Simulation summary

ωB97X-D3(BJ) predicts that gaseous GaFBr (name: bromofluorogallium) has a Hirshfeld partial charge on gallium of 0.47 e, a Hirshfeld partial charge on fluorine of -0.31 e, a Hirshfeld partial charge on bromine of -0.16 e, a Hirshfeld Nα − Nβ for the Ga atom of 0.70, a Hirshfeld Nα − Nβ for the F atom of 0.09 and a Hirshfeld Nα − Nβ for the Br atom of 0.20.

ωB97X-D3(BJ) gives gaseous GaMe(hfac)⁻ (triplet, anion of: (hexafluoroacetylacetonato)(methyl)gallium) (remark: a ground state's spin is unsure) a Hirshfeld partial charge on gallium of 0.29 e, a sum of Hirshfeld atomic charges over the CH3 ligand of -0.25 e, a Hirshfeld charge on the hexafluoroacetylacetonato ligand of -1.04 e, a Hirshfeld Nα − Nβ for the Ga atom of 0.73, a sum of Hirshfeld atomic spin populations over the methyl ligand of 0.15 and a Hirshfeld spin population on the hexafluoroacetylacetonato ligand of 1.12.

ωB97X-D3(BJ) gives gaseous GaMe(NH3)⁺ (doublet, cation of: ammine(methyl)gallium) a Hirshfeld partial charge on gallium of 0.59 e, a sum of Hirshfeld atomic charges over the CH3 ligand of 0.02 e, an ammine ligand charge (Hirshfeld) of 0.39 e, a Hirshfeld Nα − Nβ for the Ga atom of 0.69, a sum of Hirshfeld atomic spin populations over the methyl ligand of 0.24 and a spin population on the ammine ligand from Hirshfeld analysis of 0.07.

ωB97X-D3(BJ) gives gaseous GaCl2(NEtMe)⁺ (doublet, cation of: dichloro(ethylmethylamido)gallium) a Hirshfeld partial charge on gallium of 0.63 e, a net charge on each Cl atom from Hirshfeld population analysis of -0.09 e, a q_Hirshfeld(NEtMe) of 0.54 e, a Hirshfeld Nα − Nβ for the Ga atom of 0.04, a per-atom Cl Hirshfeld spin population of 0.00 and an integrated Hirshfeld spin density on the ethylmethylamido ligand of 0.96.

ωB97X-D3(BJ) gives gaseous GaCl(NMe2)⁻ (singlet, anion of: chloro(dimethylamido)gallium) a Hirshfeld partial charge on gallium of -0.07 e, a Hirshfeld partial charge on chlorine of -0.47 e and a net charge on the dimethylamino ligand from Hirshfeld population analysis of -0.46 e.

ωB97X-D3(BJ) gives gaseous GaO2⁻ (singlet, anion of: gallium dioxide) a Hirshfeld partial charge on gallium of 0.37 e and a net charge on each O atom from Hirshfeld population analysis of -0.69 e.

ωB97X-D3(BJ) gives gaseous GaH3(PMe3)⁻ (doublet, in loosely held pieces, anion of: trihydrido(trimethylphosphine)gallium) (remark: the ion is at best metastable) a Hirshfeld partial charge on gallium of -0.24 e and a Hirshfeld Nα − Nβ for the Ga atom of 0.81.

ωB97X-D3(BJ) predicts that gaseous GaH3(OMe2)⁺ (doublet, cation of: (dimethyl ether)trihydridogallium) has a Hirshfeld partial charge on gallium of 0.55 e, a lowest partial atomic charge (Hirshfeld) on a lone hydrogen attached to the central gallium of -0.05 e, a highest Hirshfeld charge on a terminal H atom bonded to the central Ga of 0.03 e, a Hirshfeld charge on the dimethyl ether ligand of 0.44 e, a Hirshfeld Nα − Nβ for the Ga atom of 0.30 and a lowest Hirshfeld spin population among terminal H ligands on the Ga center of -0.01.

ωB97X-D3(BJ) gives gaseous GaMe2(NHMe)⁺ (doublet, cation of: dimethyl(methylamido)gallium) a Hirshfeld partial charge on gallium of 0.66 e, a q_Hirshfeld per Me ligand of -0.03 e, a Hirshfeld charge on the methylamido ligand of 0.41 e, a Hirshfeld Nα − Nβ for the Ga atom of 0.04, a Hirshfeld spin density on each methyl ligand of 0 and a Hirshfeld spin population on the methylamido ligand of 0.96.

ωB97X-D3(BJ) gives gaseous GaMe2(CH2tBu) (name: dimethyl(neopentyl)gallium) a Hirshfeld partial charge on gallium of 0.50 e, a q_Hirshfeld per Me ligand of -0.18 e and a Hirshfeld charge on the neopentyl ligand of -0.15 e.

ωB97X-D3(BJ) predicts that gaseous GaMe2(dmp)⁺ (doublet, cation of: (3-dimethylaminopropyl)dimethylgallium) has a Hirshfeld partial charge on gallium of 0.51 e, a q_Hirshfeld per Me ligand of -0.09 e, a Hirshfeld charge on the 3-dimethylaminopropyl ligand of 0.66 e, a Hirshfeld Nα − Nβ for the Ga atom of 0.12, a Hirshfeld spin density on each methyl ligand of 0.03 and a Hirshfeld spin population on the 3-dimethylaminopropyl ligand of 0.80.

ωB97X-D3(BJ) predicts that gaseous GaCl(NH2) (name: amidochlorogallium) has a Hirshfeld partial charge on gallium of 0.39 e, a Hirshfeld partial charge on chlorine of -0.24 e, a sum of Hirshfeld atomic charges in the amido ligand of -0.15 e, a Hirshfeld Nα − Nβ for the Ga atom of 0.75, a Hirshfeld Nα − Nβ for the Cl atom of 0.13 and a Hirshfeld spin population on the NH2 ligand of 0.12.

ωB97X-D3(BJ) gives gaseous GaH2(AsH3) (name: (arsine)dihydridogallium) a Hirshfeld partial charge on gallium of 0.06 e, a Hirshfeld charge per terminal H on the central Ga atom of -0.14 e, a Hirshfeld charge on the arsine ligand of 0.22 e, a Hirshfeld Nα − Nβ for the Ga atom of 0.74, a Hirshfeld spin population on each terminal H atom bonded to the central Ga of 0.06 and a Hirshfeld spin population on the arsine ligand of 0.14.

ωB97X-D3(BJ) predicts that gaseous GaF2I (name: difluoroiodogallium) has a Hirshfeld partial charge on gallium of 0.63 e, a net charge on each F atom from Hirshfeld population analysis of -0.29 e and a Hirshfeld partial charge on iodine of -0.05 e.

ωB97X-D3(BJ) gives gaseous GaF2(NH2)⁺ (doublet, cation of: amidodifluorogallium) a Hirshfeld partial charge on gallium of 0.96 e, a net charge on each F atom from Hirshfeld population analysis of -0.22 e, a sum of Hirshfeld atomic charges in the amido ligand of 0.48 e, a Hirshfeld Nα − Nβ for the Ga atom of 0.05, a per-atom F Hirshfeld spin population of 0.00 and a Hirshfeld spin population on the NH2 ligand of 0.95.

ωB97X-D3(BJ) predicts that gaseous GaMe(OSiH3) (name: methyl(siloxo)gallium) has a Hirshfeld partial charge on gallium of 0.43 e, a sum of Hirshfeld atomic charges over the CH3 ligand of -0.10 e, a Hirshfeld charge on the siloxo ligand of -0.33 e, a Hirshfeld Nα − Nβ for the Ga atom of 0.69, a sum of Hirshfeld atomic spin populations over the methyl ligand of 0.21 and a Hirshfeld spin population on the siloxo ligand of 0.10.

ωB97X-D3(BJ) predicts that gaseous GaH2(OSiMe3)⁻ (doublet, anion of: dihydrido(trimethylsiloxo)gallium) has a Hirshfeld partial charge on gallium of -0.03 e, a lowest partial atomic charge (Hirshfeld) on a lone hydrogen attached to the central gallium of -0.21 e, a highest Hirshfeld charge on a terminal H atom bonded to the central Ga of -0.20 e, a Hirshfeld charge on the trimethylsiloxo ligand of -0.55 e, a Hirshfeld Nα − Nβ for the Ga atom of 0.78 and a Hirshfeld spin population on each terminal H atom bonded to the central Ga of 0.07.

ωB97X-D3(BJ) predicts that gaseous GaMe(OH)2 (name: dihydroxo(methyl)gallium) has a Hirshfeld partial charge on gallium of 0.61 e, a sum of Hirshfeld atomic charges over the CH3 ligand of -0.11 e, a min. Hirshfeld charge, single OH ligand of -0.26 e and a most positive Hirshfeld (stockholder) charge on a coordinated OH group of -0.25 e.

ωB97X-D3(BJ) predicts that gaseous GaCl(AsH3)⁻ (doublet, anion of: (arsine)chlorogallium) has a Hirshfeld partial charge on gallium of -0.43 e, a Hirshfeld partial charge on chlorine of -0.47 e, a Hirshfeld charge on the arsine ligand of -0.10 e, a Hirshfeld Nα − Nβ for the Ga atom of 0.84, a Hirshfeld Nα − Nβ for the Cl atom of 0.05 and a Hirshfeld spin population on the arsine ligand of 0.11.

ωB97X-D3(BJ) predicts that gaseous GaCl2(NHtBu)⁻ (doublet, anion of: (tert-butylamido)dichlorogallium) has a Hirshfeld partial charge on gallium of 0.18 e, a least positive chlorine partial atomic charge (Hirshfeld) of -0.40 e, a maximum Hirshfeld atomic charge q_max(Cl) of -0.39 e, a Hirshfeld charge on the tert-butylamido ligand of -0.39 e, a Hirshfeld Nα − Nβ for the Ga atom of 0.69 and a least positive Hirshfeld spin population of any chlorine atom of 0.09.

ωB97X-D3(BJ) predicts that gaseous GaCl2(NH3) (name: amminedichlorogallium) has a Hirshfeld partial charge on gallium of 0.27 e, a net charge on each Cl atom from Hirshfeld population analysis of -0.29 e, an ammine ligand charge (Hirshfeld) of 0.30 e, a Hirshfeld Nα − Nβ for the Ga atom of 0.72, a per-atom Cl Hirshfeld spin population of 0.11 and a spin population on the ammine ligand from Hirshfeld analysis of 0.07.

ωB97X-D3(BJ) predicts that gaseous GaH2(NH3) (name: amminedihydridogallium) has a Hirshfeld partial charge on gallium of 0.05 e, a Hirshfeld charge per terminal H on the central Ga atom of -0.16 e, an ammine ligand charge (Hirshfeld) of 0.27 e, a Hirshfeld Nα − Nβ for the Ga atom of 0.80, a Hirshfeld spin population on each terminal H atom bonded to the central Ga of 0.07 and a spin population on the ammine ligand from Hirshfeld analysis of 0.05.

ωB97X-D3(BJ) gives gaseous GaF2I⁺ (doublet, cation of: difluoroiodogallium) a Hirshfeld partial charge on gallium of 0.84 e, a net charge on each F atom from Hirshfeld population analysis of -0.22 e, a Hirshfeld partial charge on iodine of 0.60 e, a Hirshfeld Nα − Nβ for the Ga atom of 0.02, a per-atom F Hirshfeld spin population of 0.00 and a Hirshfeld Nα − Nβ for the I atom of 0.97.

ωB97X-D3(BJ) gives gaseous GaBr3(C2H4) (name: tribromo(ethylene)gallium) a Hirshfeld partial charge on gallium of 0.38 e, a net charge on each Br atom from Hirshfeld population analysis of -0.18 e and a Hirshfeld charge of the ethene ligand of 0.17 e.